DFT results

Crystal  Space group  System  Theory  Remark  Result
excess Co atom dissolved in OSG (SiCOH) with 1 methyl : 3 Si  -  charge state -1, EF at midgap, averaged over the lowest-energy site of each cell  r2SCAN+rVV10 on r2SCAN geometries  not checked against measurements; the glass is a bond-switching model  solution energy referenced to bulk Co 5.23 eV; solution energy relative to an isolated Co atom 0.34 eV
Ta2AlC  P6_3/mmc, No. 194  chlorine at an interstitial site, most favorable position, Cl surrounded by 2 Ta and 3 Al atoms, supplied by HCl decomposition with H2 evolution  r2SCAN+rVV10 on rescaled r2SCAN geometries  not checked against measurements  heat of solution without zero-point correction 2.93 eV; dissolution energy with r2SCAN zero-point correction 2.94 eV
Au  Fm-3m, No. 225  F trapped at a vacancy, F coordinated by 12 Au, vacancy formation energy included, F referenced to gas-phase F2  RPBE on rescaled r2SCAN geometries  not checked against measurements  heat of solution without zero-point correction -0.72 eV
Ru2Al3  I4/mmm, No. 139  beryllium substitutional on ruthenium, element-rich limits at μi = μi(pure element) or where a vacancy formation energy reaches zero, other compounds neglected  r2SCAN  not checked against measurements  defect formation energy of dissolved Be, Ru-rich chemical potentials, bulk Be reference 1.97 eV; defect formation energy of dissolved Be, Al-rich chemical potentials, bulk Be reference 0.05 eV
extra Rh in BPSG doped at 3 B and 2 P per 14 Si  -  charge state +2, EF at midgap, averaged over the lowest-energy site of each cell  r2SCAN+rVV10 on r2SCAN geometries  not checked against measurements; the glass is a bond-switching model  solution energy referenced to bulk Rh 5.27 eV; solution energy relative to an isolated Rh atom -0.51 eV
Ru  P6_3/mmc, No. 194  substitutional scandium atom  RPBE on r2SCAN geometries  not checked against measurements  solution energy of Sc relative to bulk Sc -0.25 eV
Ta5N6  P6_3/mcm, No. 193  iridium substitutional on nitrogen  RPBE on r2SCAN geometries  not checked against measurements  Ir impurity formation energy, referenced to bulk Ir and N2 3.94 eV
TiN  Fm-3m  Bi on N's site  optB86b-vdW on r2SCAN geometries  not checked against measurements  Bi impurity formation energy, referenced to bulk Bi and N2 12.75 eV
TaN  P-62m, No. 189  tin substitutional on tantalum, most favorable crystallographically distinct site  PBEsol on r2SCAN geometries  not checked against measurements; may not be converged with the cell's size  solution energy of Sn relative to bulk Sn and bulk Ta 3.91 eV
NbSi2  P6_222, No. 180  P trapped at a vacancy of Si, P coordinated by 5 Nb and 7 Si, vacancy formation energy included, P from PH3 releasing H2, removed Si referenced to elemental Si  PBEsol on rescaled r2SCAN geometries  not checked against measurements  heat of solution without zero-point correction -0.20 eV; dissolution energy with r2SCAN zero-point correction -0.38 eV
MoN  Pnma, No. 62  rhenium at an interstitial site  optB86b-vdW on r2SCAN geometries  not checked against measurements; the perfect host can distort, which makes this less sure  solution energy of Re relative to bulk Re 7.97 eV
HfN  Fm-3m, No. 225  cadmium substitutional on nitrogen, element-rich limits at μi = μi(pure element) or where a vacancy formation energy reaches zero, other compounds neglected  r2SCAN  not checked against measurements  defect formation energy of dissolved Cd, Hf-rich chemical potentials, bulk Cd reference 7.30 eV; defect formation energy of dissolved Cd, N-rich chemical potentials, bulk Cd reference 8.18 eV
Ti5Si3  P6_3/mcm, No. 193  iridium substitutional on titanium, lowest of the nonequivalent sites, elemental-reference or zero-vacancy-energy bounds for the rich limits, equilibrium with other compounds disregarded  optB86b-vdW on r2SCAN geometries  not checked against measurements  defect formation energy of dissolved Ir, Ti-rich chemical potentials, bulk Ir reference 0.05 eV; defect formation energy of dissolved Ir, Si-rich chemical potentials, bulk Ir reference -1.20 eV
TiB2  P6/mmm  Cd on B's site  r2SCAN  not checked against measurements; may not be converged with the cell's size  solution energy of Cd relative to bulk Cd and bulk B 8.38 eV
NbB2  P6/mmm, No. 191  rhodium substitutional on boron  RPBE on r2SCAN geometries  not checked against measurements  solution energy of Rh relative to bulk Rh and bulk B 1.69 eV
ZrSi2  Cmcm, No. 63  yttrium substitutional on zirconium  PBEsol on r2SCAN geometries  not checked against measurements  solution energy of Y relative to bulk Y and bulk Zr 0.51 eV
W2C  P-31m, No. 162  magnesium at an interstitial site  RPBE on r2SCAN geometries  not checked against measurements  solution energy of Mg relative to bulk Mg 5.73 eV
TiSi  Pnma, No. 62  iridium at an interstitial site  optB86b-vdW on r2SCAN geometries  not checked against measurements  solution energy of Ir relative to bulk Ir 3.10 eV
NiAl  Pm-3m, No. 221  bismuth substitutional on nickel  r2SCAN  not checked against measurements; may not be converged with the cell's size  solution energy of Bi relative to bulk Bi and bulk Ni 5.68 eV
V2N  P-31m  Pt on V's site  PBEsol on r2SCAN geometries  not checked against measurements  solution energy of Pt relative to bulk Pt and bulk V 3.20 eV
an extra Ag atom in amorphous Zr2Al2O7  -  charge +1, Fermi level at mid-gap, mean over cells' lowest sites  DD-PBE0 on r2SCAN geometries  not checked against measurements; a learned potential made the glass  solution energy relative to an isolated Ag atom -0.79 eV
VN  P-6m2, No. 187  cadmium substitutional on vanadium, element-rich limits at μi = μi(pure element) or where a vacancy formation energy reaches zero, other compounds neglected  r2SCAN  not checked against measurements; a structure wasn't relaxed in its final electronic state  defect formation energy of dissolved Cd, V-rich chemical potentials, bulk Cd reference 7.10 eV; defect formation energy of dissolved Cd, N-rich chemical potentials, bulk Cd reference 4.39 eV
NiSi2  Fm-3m, No. 225  gold substitutional on silicon, element-rich limits at μi = μi(pure element) or where a vacancy formation energy reaches zero, other compounds neglected  r2SCAN  not checked against measurements  defect formation energy of dissolved Au, Ni-rich chemical potentials, bulk Au reference -0.22 eV; defect formation energy of dissolved Au, Si-rich chemical potentials, bulk Au reference -0.05 eV
an extra Co atom in amorphous MgAl2O4  -  charge +1, Fermi level at mid-gap, mean over cells' lowest sites  r2SCAN+rVV10 on r2SCAN geometries  not checked against measurements; a learned potential made the glass  solution energy referenced to bulk Co 1.66 eV; solution energy relative to an isolated Co atom -3.23 eV